DFT results

r2SCAN gives Mg2GaAl2 (P2/m) (remark: doubtful: it includes the strain energy of another functional's geometry) an E_form of 0.0 eV/atom.

HSE06 predicts that Zr2WSi2 (P4/mbm) has an E_form of -0.8 eV/atom.

PBEsol gives Ti3SiO (Pm-3m) an E_form of -1.3 eV/atom.

r2SCAN predicts that PdCo6 (C2/m) has an E_form of 0.0 eV/atom.

MS1 predicts that ZrTaGaC (P-3m1) has an E_form of -0.6 eV/atom.

MACE-MPA-0 (machine-learned potential) gives MnCoGe (P6_3/mmc) an E_form of -0.2 eV/atom.

TPSS gives W4NbMo5 (P4/mmm) (remark: doubtful: it includes the strain energy of another functional's geometry) an E_form of 0.0 eV/atom.

PBE+U predicts that CuNiV2O7 (C2) has an E_form of -1.9 eV/atom.

PET-OMat-S (machine-learned potential) predicts that LaNi4Al3 (R-3m) has an E_form of -0.6 eV/atom.

optPBE-vdW predicts that Co8InGaAl6 (Fmmm) (remark: doubtful: it includes the strain energy of another functional's geometry) has an E_form of -0.4 eV/atom.

PBEsol predicts that Sn2GeTe3 (Immm) has an E_form of -0.2 eV/atom.

AM05 gives Cu2SnSb (P-6m2) an E_form of 0.0 eV/atom.

LDA predicts that Al4ZrGeSe10 (Amm2) (remark: doubtful: it includes the strain energy of another functional's geometry) has an E_form of -0.7 eV/atom.

HSE06 predicts that Be3HgS4 (P-43m) has an E_form of -0.8 eV/atom.

SCAN predicts that Pb2HfSe4 (I4/mmm) (remark: doubtful: it includes the strain energy of another functional's geometry) has an E_form of -0.7 eV/atom.

MACE-MPA-0 (machine-learned potential) gives AcCd2BiO6 (R3) (R3 order with 40% unlike pairs) an E_form of -1.7 eV/atom.